Calculated properties

HSE run on CuZn3Te4 [P-43m], +2% biaxial strain in the (110) plane, other dimensions held (remark: doubtful: the k-mesh, or the interpolation on it, may be too coarse) finished: electronic density of states near the Fermi level (within about 0.2 eV) = 0.430 states/eV per atom
HISS run on Ti5Nb [P6/mmm] finished: mean atomic volume = 17.1 Å³/atom